First-principles data

[HSE06@PBE] orthorhombic SnGe₃O₈ (#65): calculated band gap = 3.00 eV
[r2SCAN] beta-cuprous chloride, (0001) plane strained biaxially by +1.5%: calculated band gap = 1.04 eV; vs measured: unstrained CuCl (sphalerite, F-43m): band gap 3.4 eV (4.2 K, direct)
[r2SCAN] trigonal Sn₂CuAg (#156): calculated band gap = 0.00 eV
[PBE0@PBE] monoclinic Zn₃Cd₃S₅Se (#8), biaxially strained by +1% in the (001) plane, cell otherwise fixed: calculated band gap = 3.01 eV
[r²SCAN+D4] orthorhombic GaBAsSb (#25), +3% strain along [100], no Poisson relaxation: calculated band gap = 0.00 eV
[WC] InCuGa2O4 (P-6m2), +1.6% biaxial strain in the (10-10) plane: calculated band gap = 0.00 eV
[LDA] BiSb₃Te₆, 2D sheet: calculated band gap = 0.64 eV
[GW (G₀W₀@LDA)] orthorhombic SbNbO₄ (#65): calculated band gap = 0.89 eV; vs measured: SbNbO4 (Pna21): band gap 3.1 eV (powder)